| Crystal | Symmetry | Method | Remark | Result |
|---|---|---|---|---|
| Al3Cu6SrBa2 | C2/m, #12 | GGA-PBEsol | - | highest Gamma-point phonon wavenumber of the calculated cell 322.6 cm-1; mixing energy relative to BaCu2Al and SrCu2Al in the R-3m structure 2.278 meV/atom |
| PdCr4 | Fmmm, #69 | MACE-MPA-0 (machine-learned potential) | - | highest Gamma-point phonon wavenumber of the calculated cell 286.4 cm-1 |
| CuS2Cl | C2221 | SevenNet-0+D3(BJ) (machine-learned potential) | - | highest Gamma-point phonon wavenumber of the calculated cell 512.9 cm-1 |
| MnRb2GeS4 | I-42m, #121 | HSE | - | highest Gamma-point phonon wavenumber of the calculated cell 395.3 cm-1; largest atomic spin magnetic moment 4.516 μB |
| Rh3P3I5Cl | P31m, #157 | rVV10 | doubtful: differences from other cells or methods may come from unequal k-meshes, smearings or other settings | highest Gamma-point phonon wavenumber of the calculated cell 410.1 cm-1 |
| VNb3O10 | Pm, #6 | rVV10 | - | highest Gamma-point phonon wavenumber of the calculated cell 953.7 cm-1 |
| HgMg3S2Se2 | Pmm2, #25 | HSE | - | highest Gamma-point phonon wavenumber of the calculated cell 342.7 cm-1 |
| Hg4Si3GeSe4 | Cm | r²SCAN | - | highest Gamma-point phonon wavenumber of the calculated cell 309.9 cm-1 |
| Ga2CuAuTe2Se2 | C2, #5 | LDA | - | highest Gamma-point phonon wavenumber of the calculated cell 245.0 cm-1 |
| HgZnSeTe | Cm, #8 | SevenNet-l3i5 (machine-learned potential) | - | highest Gamma-point phonon wavenumber of the calculated cell 183.8 cm-1 |
| KTlPdCl3Br | Pm | r²SCAN | - | highest Gamma-point phonon wavenumber of the calculated cell 316.6 cm-1; mixing energy relative to Tl2PdCl3Br and K2PdCl3Br in the Amm2 structure 0.836 meV/atom |
| ZnMgTe2 | Pmn21, #31 | GGA-PBEsol | - | highest Gamma-point phonon wavenumber of the calculated cell 266.5 cm-1 |
| mercury(II) telluride | P42/mnm, #136 | GGA-PBEsol | - | highest Gamma-point phonon wavenumber of the calculated cell 138.8 cm-1 |
| Hg2AtBr3 | Cm, #8 | r2SCAN+D3(BJ) | - | highest Gamma-point phonon wavenumber of the calculated cell 230.4 cm-1; mixing energy relative to HgAt2 and HgBr2 in the Cmc21 structure 3.043 meV/atom |
| delta-CuTi | - | HSE | - | highest Gamma-point phonon wavenumber of the calculated cell 282.8 cm-1 |
| SbNbO4 | Cmc21 | r²SCAN | - | highest Gamma-point phonon wavenumber of the calculated cell 886.3 cm-1 |
| In2PN | P-4m2, #115 | GGA-PBEsol | - | highest Gamma-point phonon wavenumber of the calculated cell 453.5 cm-1; mixing energy relative to InP and InN in the F-43m structure 144.7 meV/atom |
| VGaF3 | Pm-3m | GGA-PBEsol | doubtful: two programs disagree under PBEsol | highest Gamma-point phonon wavenumber of the calculated cell 466.4 cm-1 |
| Sn2AuCuSb2 | P-4m2, #115 | SevenNet-0 (machine-learned potential) | - | highest Gamma-point phonon wavenumber of the calculated cell 106.8 cm-1; mixing energy relative to AuSnSb and CuSnSb in the F-43m structure 1.026 meV/atom |
| FrLiCuPo2 | I-4m2 | PET-MAD-S 1.6 (machine-learned potential) | doubtful: it relaxed to a cell whose proportions differ from the given one's by over 8% | highest Gamma-point phonon wavenumber of the calculated cell 374.7 cm-1 |
| PbMgCs2Se3S | Cm, #8 | HSE | - | highest Gamma-point phonon wavenumber of the calculated cell 307.6 cm-1; mixing energy relative to Cs2MgPbSe4 and Cs2MgPbS4 in the I-42m structure 1.893 meV/atom |
| In2CdSiAsP3 | Cm, #8 | HSE | - | highest Gamma-point phonon wavenumber of the calculated cell 462.9 cm-1; mixing energy relative to CdIn2SiAs4 and CdIn2SiP4 in the I-42m structure 3.396 meV/atom |
| ZrMg5 | P2/m | MACE-MPA-0 (machine-learned potential) | - | highest Gamma-point phonon wavenumber of the calculated cell 232.7 cm-1 |
| Ge3Ga3Sb3SeS2 | P31m, #157 | r2SCAN+D3(BJ)-ATM | - | highest Gamma-point phonon wavenumber of the calculated cell 301.3 cm-1; mixing energy relative to GeGaSbSe and GeGaSbS in the P3m1 structure -1.473 meV/atom |
| CsAlC2S3O3 | P1 | GGA-PBEsol | - | highest Gamma-point phonon wavenumber of the calculated cell 1423 cm-1 |
| Ca2FeO3 | Immm | SevenNet-0 (machine-learned potential) | not the ground state | highest Gamma-point phonon wavenumber of the calculated cell 466.7 cm-1 |
| MgScTiCSn | Pmmm, #47 | SevenNet-0 (machine-learned potential) | - | highest Gamma-point phonon wavenumber of the calculated cell 548.8 cm-1; mixing energy relative to MgSc2CSn and MgTi2CSn in the P4/mmm structure -1.408 meV/atom |
| Cu2CdGeSeSTe2 | Cm | r²SCAN | - | highest Gamma-point phonon wavenumber of the calculated cell 311.8 cm-1; mixing energy relative to Cu2CdGeSe2Te2 and Cu2CdGeS2Te2 in the Fmm2 structure -1.581 meV/atom |
| Sc2SeS2 | Fdd2, #43 | GGA-PBEsol | - | highest Gamma-point phonon wavenumber of the calculated cell 341.6 cm-1; mixing energy relative to Sc2S3 and Sc2Se3 in the Fddd structure 6.438 meV/atom; directionally averaged hole effective mass (harmonic mean) 0.376 m_0 |
| In3AlN4 | P-43m, #215 | r²SCAN | - | highest Gamma-point phonon wavenumber of the calculated cell 647.7 cm-1; mixing energy relative to AlN and InN in the F-43m structure 38.42 meV/atom |
| HgCu2SiSeS3 | Cm, #8 | r²SCAN | - | highest Gamma-point phonon wavenumber of the calculated cell 492.0 cm-1; mixing energy relative to Cu2HgSiS4 and Cu2HgSiSe4 in the I-42m structure 3.699 meV/atom |
| TiHfZn2N4 | P2/m, #10 | r²SCAN | - | highest Gamma-point phonon wavenumber of the calculated cell 692.0 cm-1 |